Calculated properties

Mo3TiTe8 in C2/m by rev-vdW-DF2 → enthalpy of formation -0.3 eV per atom
tetragonal Cd2CuV in P4/mmm by PBEsol → enthalpy of formation 0.3 eV per atom